Computed values

| Formula | Symmetry | Case | Functional | Remark | Result |
|---|---|---|---|---|---|
| Ba2Ga4S3SeTe4 | Pm, no. 6 | - | DFT-HSE06 | doubtful: it includes the strain energy of another functional's geometry | E_mix (ref. BaGa2Se2Te2 and BaGa2S2Te2, both Cccm) 0.004 meV atom⁻¹ |
| GeLa2O9Ti2 | C2/m, no. 12 | - | optB88-vdW | doubtful: it includes the strain energy of another functional's geometry | E_f -3.28 eV/atom |
| AlBP2 | P-4m2, no. 115 | under 12 GPa | DFT-PBEsol | - | lowest zone-center optical phonon frequency (negative if imaginary) 146.8 cm^-1 |
| Mn3N | P6322 | - | DFT-PBEsol | not the ground state | electronic DOS in a window of about ±0.2 eV centered on the Fermi energy 1.260 states/eV per atom; spin polarization near the Fermi level 17.88 %; largest single-site spin moment (m_max) 0.774 μ_B |
| Al2As3In2N | Cm, no. 8 | - | DFT-PBEsol | - | cell volume per atom 21.5 Å^3/atom |
| CSi11 | P-4m2, no. 115 | - | TPSS | doubtful: it includes the strain energy of another functional's geometry | E_f 0.13 eV/atom |
| C4HfNbSi2 | P3m1, no. 156 | - | DFT-PBEsol | - | electronic DOS in a window of about ±0.2 eV centered on the Fermi energy 0.380 states/eV per atom; GH 56.52 GPa; isotropic Young's modulus in the Voigt–Reuss–Hill (VRH) scheme 154.2 GPa; elastic constant C11 312.2 GPa; elastic constant C12 111.9 GPa; elastic constant C13 121.9 GPa |
| PPt5Sn | P4/mmm, no. 123 | - | PET-OMat-S (machine-learned potential) | - | cell volume per atom 16.2 Å^3/atom |